Computed values

We ran DFT-PBEsol on P21/c ZrO2 with 12.5% of the cations replaced by Sc, charge-balanced by O vacancies at 3.12% site concentration (epitaxially strained to the (001) plane of the polar phase at 0% biaxial strain, in its own lowest-energy orientation, single Zr28Sc4O62 SQS) (remark: not checked against measurements) and found that its energy relative to the polar Pca21 film is -37.0 meV per formula unit.